First-principles data

- CdHgSeTe (R3m), (11-20) surface, 6.7 Å film: HSE06+D3(BJ) conduction band minimum below the vacuum level 4.04 eV
- orthorhombic tridymite (SiO2) (C2221), (110) surface, 13.2 Å film: r2SCAN+rVV10 conduction band minimum below the vacuum level 4.70 eV [observed: SiO2 (amorphous): electron affinity = 0.9 eV (300 K, approximate)]
- InBAs₂ (R3m), (112̄0) facet, slab thickness = 3.8 Å: PBEsol conduction band minimum below the vacuum level 4.20 eV
- Zn4SSe2Te (P3m1), (11-20) surface, 4.1 Å film: PBE conduction band minimum below the vacuum level 3.18 eV
- PtSeTe (P3m1), (11-20) surface, 3.9 Å film: PBE conduction band minimum below the vacuum level 4.14 eV
- Pt₃SnS₂Se₆, 2D sheet: TPSS (remark: doubtful) conduction band minimum below the vacuum level 4.70 eV
- K4HgP2 (R-3m), (11-20) surface, 5.6 Å film: PBEsol conduction band minimum below the vacuum level 1.51 eV
- ordered Cd₀.₈Hg₀.₂S (R3m), (112̄0) facet, slab thickness = 4.2 Å: LDA conduction band minimum below the vacuum level 4.26 eV
- GeSSe (P3m1), 2D sheet, 1-layer: PBEsol+D3 (remark: doubtful) conduction band minimum below the vacuum level 5.87 eV
- ZnCd₃Se₂Te₂ (P3m1), (112̄0) facet, slab thickness = 11.1 Å: PBE conduction band minimum below the vacuum level 4.13 eV
- 4H-SiC (P63mc), (10-10) surface, 5.3 Å film, hydrogen-capped: HSE06@PBE conduction band minimum below the vacuum level 1.52 eV
- CuPt-ordered GaAs₀.₅Sb₀.₅, (112̄0) facet, slab thickness = 4.2 Å: PBE conduction band minimum below the vacuum level 3.53 eV
- CuPt-ordered GaP₀.₅As₀.₅, (112̄0) facet, slab thickness = 7.8 Å: PBEsol conduction band minimum below the vacuum level 4.14 eV
- GeSiO4 (P-421m), (100) surface, 8.7 Å film: PBEsol conduction band minimum below the vacuum level 5.60 eV
- Hf₃S₅Se (Cm), 2D sheet, 2L: PBE+D3(BJ) conduction band minimum below the vacuum level 5.17 eV
- 3R-molybdenum disulphide, 2D sheet, 4L: PBE+D3(BJ) (remark: doubtful) conduction band minimum below the vacuum level 4.17 eV [observed: MoS2 (P63/mmc): electron affinity = 4 eV]